According to DFT-r2SCAN, TlCuTiSe3 (P21/m) has an electron effective mass along the b axis of 0.66 mₑ, an electron effective mass in a direction tilted 7 degrees from the c axis of 3.2 mₑ and a m_e* at 7° from the (100) plane normal of 6.0 mₑ.